First-principles data

| Formula | Space group | Method | Result |
|---|---|---|---|
| dicalcium manganate | No. 55 | r2SCAN+U | ⟨μ_spin(Mn)⟩ including induced moments 3 Bohr magnetons |
| TiVF6 | R-3 | r2SCAN+U | ⟨μ_spin(V)⟩ including induced moments 3 Bohr magnetons |
| Ge2VI6 | No. 12 | r2SCAN+U+rVV10 | ⟨μ_spin(V)⟩ including induced moments 3 Bohr magnetons |
| V2ZrNa3Se6 | No. 12 | r²SCAN | ⟨μ_spin(V)⟩ including induced moments 2.5 Bohr magnetons |
| MnSb2O6 | P-31m | r2SCAN+U | ⟨μ_spin(Mn)⟩ including induced moments 5 Bohr magnetons |
| FeCr3W2 | No. 166 | r²SCAN | ⟨μ_spin(Fe)⟩ including induced moments 3.21 Bohr magnetons |
| ZnAgBaF6 | No. 5 | r²SCAN | ⟨μ_spin(Ag)⟩ including induced moments 1 Bohr magnetons |
| Sn4Co4CaGe2 | No. 121 | r²SCAN | ⟨μ_spin(Co)⟩ including induced moments 0.09 Bohr magnetons |
| FeRu2(CO)6Cl6·8H2O | No. 2 | r2SCAN+U+rVV10 | ⟨μ_spin(Fe)⟩ including induced moments 4 Bohr magnetons |
| SrEuCN2Br2 | No. 8 | r2SCAN+U | ⟨μ_spin(Eu)⟩ including induced moments 6.99 Bohr magnetons |
| SnCoDy | No. 62 | r²SCAN | ⟨μ_spin(Co)⟩ including induced moments 1.34 Bohr magnetons |
| Ni2MnIrO8 | Cmmm | r²SCAN | ⟨μ_spin(Ni)⟩ including induced moments 1.71 Bohr magnetons; ⟨μ_spin(Mn)⟩ including induced moments 2.1 Bohr magnetons |
| CuGdOSe | No. 129 | r²SCAN | ⟨μ_spin(Gd)⟩ including induced moments 7 Bohr magnetons |
| Cu2CrBr6 | C2/c | r²SCAN | ⟨μ_spin(Cr)⟩ including induced moments 2 Bohr magnetons |
| Cu3NiO6H6Cl2 | No. 166 | r2SCAN+U | ⟨μ_spin(Cu)⟩ including induced moments 1 Bohr magnetons; ⟨μ_spin(Ni)⟩ including induced moments 2 Bohr magnetons |
| GdLiFr2Br6 | No. 225 | r2SCAN+rVV10 | ⟨μ_spin(Gd)⟩ including induced moments 7 Bohr magnetons |
| RhLi6KO6 | No. 166 | r²SCAN | ⟨μ_spin(Rh)⟩ including induced moments 1.99 Bohr magnetons |
| KMnSb | P4/nmm | r²SCAN | ⟨μ_spin(Mn)⟩ including induced moments 4.71 Bohr magnetons |
| KFeCr2O8 | C2/m | r2SCAN+U | ⟨μ_spin(Fe)⟩ including induced moments 5 Bohr magnetons |
| CrAl2Ac3O9 | No. 164 | r2SCAN+U | ⟨μ_spin(Cr)⟩ including induced moments 3 Bohr magnetons |
| Rb2RhTe3O12 | R-3m | r²SCAN | ⟨μ_spin(Rh)⟩ including induced moments 0.96 Bohr magnetons |
| ReBa3O5Cl2 | No. 63 | r²SCAN | ⟨μ_spin(Re)⟩ including induced moments 1 Bohr magnetons |
| CoBaTe2O8 | No. 12 | r2SCAN+U | ⟨μ_spin(Co)⟩ including induced moments 3 Bohr magnetons |
| FeCH3PO3·H2O | No. 4 | r2SCAN+rVV10 | ⟨μ_spin(Fe)⟩ including induced moments 4 Bohr magnetons |